DFT results

Si(111)-H surface, reaction SiCl2(g) + H* → SiHCl2* (insertion in a surface bond) at a surface Si atom, slab model with a 1.15 nm² lateral cell | transition-state theory on r2SCAN+rVV10 (remark: not checked against measurements) | log rate (base 10, s⁻¹ per free site) with the gas at 1 Torr as the initial state, at 400 °C: 1.1 | log rate (base 10, s⁻¹ per free site) with the gas at 1 Torr as the initial state, at 600 °C: 1.2 | log rate (base 10, s⁻¹ per free site) with the gas at 1 Torr as the initial state, at 800 °C: 1.4 | log rate (base 10, s⁻¹ per free site) with the gas at 1 Torr as the initial state, at 1000 °C: 1.5 | log₁₀ of the first-order rate constant for reaction from the adsorbed state, in s⁻¹, at 400 °C: 9.3 | log₁₀ of the first-order rate constant for reaction from the adsorbed state, in s⁻¹, at 600 °C: 9.9
OH-terminated α-quartz SiO2(0001) (9.7 geminal silanols/nm²), etch step (*O)2Si(OH)2 + HBr(g) → (*O)2SiBr(OH) + H2O(g) (HBr replacing OH), periodic surface cell, 1.44 nm² in area | transition-state theory on HSE06-D3(BJ)//r2SCAN+rVV10 (remark: r2SCAN+rVV10 missed its lab check on barriers) | lg(r/s⁻¹) per free surface site at 25 °C, starting from the gas at a pressure of 1 Torr: -12.5 | lg(r/s⁻¹) per free surface site at 250 °C, starting from the gas at a pressure of 1 Torr: -6.2 | lg(r/s⁻¹) per free surface site at 600 °C, starting from the gas at a pressure of 1 Torr: -2.8 | log10 of the first-order rate constant in s⁻¹ for reaction of the adsorbed reactant at 25 °C: -6.8 | log10 of the first-order rate constant in s⁻¹ for reaction of the adsorbed reactant at 250 °C: 1.1 | log10 of the first-order rate constant in s⁻¹ for reaction of the adsorbed reactant at 600 °C: 5.2